First-principles data

According to RPBE on rescaled r²SCAN geometries, a pair of substitutional molybdenum (replacing aluminum) and interstitial nitrogen atoms in Al (Fm-3m) (108-site supercell) (remark: not checked against measurements; takes r2SCAN's k-mesh correction, which is too large for this functional; the interaction reaches far, so further shells and periodic images may matter; may not be converged with the k-mesh) has an Eb of the most stable configuration found (Eb > 0 for attraction) of 0.153 eV.
At the RPBE on rescaled r²SCAN geometries level, the Ru-O pair (Ru on Cu's site and interstitial O) in Cu (Fm-3m) (108-site supercell, 3.09 Å apart, sharing 3 host neighbours, O beside 6 Cu) (remark: not checked against measurements) shows a binding energy Eb (positive values indicate an attractive interaction) of -0.121 eV.
At the HSE06+rVV10 on r²SCAN+rVV10 geometries level, Sc adatom on free-standing graphene with a divacancy having 4 edge C atoms substituted by O (remark: the same calculation in r2SCAN+rVV10 missed its lab check) shows a −ΔE_ads at the most stable site, relative to the free atom of 4.22 eV, an ETS − E_free atom for penetration through the sheet of -2.85 eV, an energy of the lowest-energy site referenced to the adatom on the pristine sheet of -3.02 eV and a transition-state energy for passing through the sheet, relative to an adatom on the pristine sheet of -1.65 eV.
According to rev-vdW-DF2 on r²SCAN+rVV10 geometries, single Bi atom on freestanding 1H-WS2 monolayer with two adjacent S column vacancies (four S atoms missing) (remark: the same calculation in r2SCAN+rVV10 missed its lab check; a lower state that displaces an atom of the sheet isn't counted) has a −ΔE_ads at the most stable site, relative to the free atom of 2.94 eV and an energy of the lowest-energy site referenced to the adatom on the pristine sheet of -2.61 eV.
At the rev-vdW-DF2 on r²SCAN+rVV10 geometries level, lone tungsten adatom on suspended monolayer graphene with a subnanometre one-ring pore (six C atoms removed) whose 6 edge atoms are each capped by one fluorine atom (remark: the same calculation in r2SCAN+rVV10 missed its lab check; a lower state that displaces an atom of the sheet isn't counted) shows a −ΔE_ads at the most stable site, relative to the free atom of 2.33 eV and an energy of the lowest-energy site referenced to the adatom on the pristine sheet of -1.66 eV.
According to HSE06+rVV10 on r²SCAN+rVV10 geometries, one Al atom on suspended single-layer 1H-WS2 with one O substituting for S on the upper side (remark: the same calculation in r2SCAN+rVV10 missed its lab check) has a −ΔE_ads at the most stable site, relative to the free atom of 1.82 eV, an ETS − E_free atom for penetration through the sheet of 2.98 eV, an energy of the lowest-energy site referenced to the adatom on the pristine sheet of -0.66 eV and a transition-state energy for passing through the sheet, relative to an adatom on the pristine sheet of 4.14 eV.
According to RPBE on r²SCAN+rVV10 geometries, one Ta atom on free-standing monolayer 1H-MoTe2 with one Te vacancy in the upper face (remark: the same calculation in r2SCAN+rVV10 missed its lab check) has a −ΔE_ads at the most stable site, relative to the free atom of 6.18 eV, an ETS − E_free atom for penetration through the sheet of -3.88 eV, an energy of the lowest-energy site referenced to the adatom on the pristine sheet of -4.51 eV and a transition-state energy for passing through the sheet, relative to an adatom on the pristine sheet of -2.22 eV.
According to r²SCAN+rVV10, one Bi atom on free-standing monolayer 1H-MoSe2 with a vacancy of one Mo and three of its Se neighbours (cut from the upper face) (remark: this method missed its lab check) has a −ΔE_ads at the most stable site, relative to the free atom of 2.54 eV, an ETS − E_free atom for penetration through the sheet of -1.19 eV, a most favourable site energy per Bi atom relative to bulk Bi of 0.01 eV, an E_f of the penetration transition state (μ_Bi = bulk Bi) of 1.36 eV, an energy of the lowest-energy site referenced to the adatom on the pristine sheet of -2.21 eV and a transition-state energy for passing through the sheet, relative to an adatom on the pristine sheet of -0.86 eV.